{"formula": "a 5-atom Mg cluster on Ta(110)", "case": "lowest form found, unreacted with the surface", "xc": "PBEsol", "remark": "the same calculation in r2SCAN+rVV10 missed its lab check; a larger cell may hold a lower, longer shape", "E_detach (one atom to an isolated adatom) [eV]": 0.07}
{"formula": "fluorinated anatase TiO2(001) slab (F_term = 4.7 nm⁻²) + 1.6 HF nm⁻²", "case": "in-plane supercell area: 1.28 nm2", "xc": "r²SCAN+rVV10", "remark": "a rebuilt layer, which a real surface needn't reach; from a provisional projection", "mean ICOHP of the intact O–Ti back bonds before modification, for surface O bonded to 2 H of the added atoms [eV]": -6.51, "ICOHP_avg,after of retained O–Ti back bonds for surface O coordinated by 2 added H [eV]": -2.83}
{"formula": "reaction Ir(hfac)(CO)2* + O* → Ir(CO)2* + CF3C(O)2CHC(CF3)O* on Ir(211) precovered with 5.5 O per nm²", "case": "1.82 nm² cell, hfac: hexafluoroacetylacetonate", "xc": "harmonic transition-state theory on optB88-vdW//rev-vdW-DF2", "remark": "the same calculation in rev-vdW-DF2 missed its lab check on clean surfaces' barriers; the layer rearranges into a higher form than its reference, and a lower one may exist; the barrier may be too high, as the path starts above the reactants' lowest state; the search may have missed a lower arrangement of the layer; the barrier may be too low, as DFT didn't follow the whole path; DFT didn't follow the whole path; may be too fast, as any rise to the separated fragments isn't counted", "log10 of the forward rate constant in s⁻¹ at 200 °C, per site at unit coverages": 1.2, "log10 of the forward rate constant in s⁻¹ at 300 °C, per site at unit coverages": 3.4, "log10 of the forward rate constant in s⁻¹ at 400 °C, per site at unit coverages": 4.9}
{"formula": "monoclinic hafnia", "sg": "P21/c, #14", "case": "Zr_Hf-Si_Hf, charge -1, spin 1/2, about C1 symmetry, nucleus: O with 1 Si at 1.70 Å, 1 Hf at 2.12 Å and 1 Zr at 2.14 Å, 1.7 Å from the atom with the most spin", "xc": "HSE06", "l = 1 component of the spin population in the atom's PAW sphere [electrons]": 0.033}